Calculated properties

Ga$_{8}$Mg$_{2}$Ni [P4/mmm] | r²SCAN | plasma frequency ω$_{p}$: 7.28 eV | root-mean-square Fermi velocity: 10.1 ×10⁵ m/s | interconnect figure of merit ρλ: 10.0 ×10⁻¹⁶ Ω m² | minimum plasma frequency: 6.52 eV | maximum plasma frequency: 7.63 eV | resistivity scaling figure of merit ρλ for the best axis: 9.33 ×10⁻¹⁶ Ω m²
AgGa$_{4}$La$_{2}$Zn$_{3}$ [P$\bar{4}$m2] | r²SCAN | plasma frequency ω$_{p}$: 4.75 eV | root-mean-square Fermi velocity: 7.27 ×10⁵ m/s | interconnect figure of merit ρλ: 16.3 ×10⁻¹⁶ Ω m² | minimum plasma frequency: 4.16 eV | maximum plasma frequency: 5.01 eV | resistivity scaling figure of merit ρλ for the best axis: 14.3 ×10⁻¹⁶ Ω m²
Au$_{2}$CuGeSe$_{4}$ [I$\bar{4}$] | r²SCAN | plasma frequency ω$_{p}$: 2.63 eV | root-mean-square Fermi velocity: 3.09 ×10⁵ m/s | interconnect figure of merit ρλ: 24.7 ×10⁻¹⁶ Ω m² | minimum plasma frequency: 2.47 eV | maximum plasma frequency: 2.71 eV | resistivity scaling figure of merit ρλ for the best axis: 22.4 ×10⁻¹⁶ Ω m²
V2CoRh3 [Cmmm] | r²SCAN | plasma frequency ω$_{p}$: 4.42 eV | root-mean-square Fermi velocity: 3.84 ×10⁵ m/s | interconnect figure of merit ρλ: 10.7 ×10⁻¹⁶ Ω m² | minimum plasma frequency: 3.94 eV | maximum plasma frequency: 4.74 eV | resistivity scaling figure of merit ρλ for the best axis: 9.36 ×10⁻¹⁶ Ω m²
Fe$_{3}$Mo$_{2}$Si [P6$_{3}$/mmc] | r²SCAN | plasma frequency ω$_{p}$: 3.27 eV | root-mean-square Fermi velocity: 3.26 ×10⁵ m/s | interconnect figure of merit ρλ: 16.3 ×10⁻¹⁶ Ω m² | minimum plasma frequency: 2.83 eV | maximum plasma frequency: 3.47 eV | resistivity scaling figure of merit ρλ for the best axis: 14.9 ×10⁻¹⁶ Ω m²
Au$_{4}$InTi$_{3}$ [P4/mmm] | r²SCAN | plasma frequency ω$_{p}$: 4.14 eV | root-mean-square Fermi velocity: 4.24 ×10⁵ m/s | interconnect figure of merit ρλ: 13.3 ×10⁻¹⁶ Ω m² | minimum plasma frequency: 3.35 eV | maximum plasma frequency: 4.48 eV | resistivity scaling figure of merit ρλ for the best axis: 12.2 ×10⁻¹⁶ Ω m²
Y3Al [P63/mmc] | r²SCAN | plasma frequency ω$_{p}$: 2.59 eV | root-mean-square Fermi velocity: 2.79 ×10⁵ m/s | interconnect figure of merit ρλ: 23.1 ×10⁻¹⁶ Ω m² | minimum plasma frequency: 2.31 eV | maximum plasma frequency: 2.72 eV | resistivity scaling figure of merit ρλ for the best axis: 21.6 ×10⁻¹⁶ Ω m²
Cu$_{2}$MgY [Amm2] | r²SCAN | plasma frequency ω$_{p}$: 4.91 eV | root-mean-square Fermi velocity: 5.16 ×10⁵ m/s | interconnect figure of merit ρλ: 11.9 ×10⁻¹⁶ Ω m² | minimum plasma frequency: 3.87 eV | maximum plasma frequency: 5.61 eV | resistivity scaling figure of merit ρλ for the best axis: 9.53 ×10⁻¹⁶ Ω m²